First-principles data

- InGaZnO₄ in a low-density amorphous state at 4.75 g/cm³, O atom (bonded to 2 In and 1 Ga at 1.86 to 2.14 Å), undefected host, quenched structure no. 7: LAK on r²SCAN geometries (remark: such values missed their lab check; a learned potential made the glass) C_Q (e²qQ/h) of ¹⁷O 4.30 MHz